Calculated properties

With r2SCAN, we obtain for orthorhombic CdSiAs₂ (Aem2) an E_f of -0.15 eV atom⁻¹. Experimentally, CdSiAs2 (I-42d) has a formation enthalpy of -74.5 kJ/mol.
With PBE, we obtain for orthorhombic SnSi₂Ge₃ (C222) (remark: doubtful: it includes the strain energy of another functional's geometry) an E_f of 0.08 eV atom⁻¹.
Calculations on cubic MoPbSr₂O₆ (Fm-3m) with PET-OMat-S (machine-learned potential) yield an elastic stiffness c11 of 199.6 GPa, an elastic stiffness c12 of 43.13 GPa and an elastic stiffness c44 of -282.5 GPa.
With PBE, we obtain for tetragonal Zr₂InCsO₆ (P4/mmm) a calculated Eg (direct) of 0.441 eV.
Calculations on orthorhombic BAl₃Sb₂As₂ (Amm2) with PBEsol yield a Debye temperature derived from elastic moduli of 341.4 K.
Calculations on orthorhombic ordered Zr₀.₅Ti₀.₅O₂ (Cmmm) ((100)-plane biaxial strain: -0.8%) with PBEsol yield a longest Ti–X distance (X = first-shell neighbor) of 1.977 angstrom and a (100) out-of-plane strain of 0.384 %.
With PBEsol, we obtain for tetragonal ordered Rb₀.₅K₀.₅NbO₃ (P4/mmm) (-1.6% uniaxial deformation along [001]) (remark: doubtful) a direction-averaged hole mass mh (harmonic mean) of 1.417 m_0.
With r2SCAN+D3(BJ), we obtain for orthorhombic GaB₅As₆ (Pmm2) a calculated bandgap energy of 0.55 eV.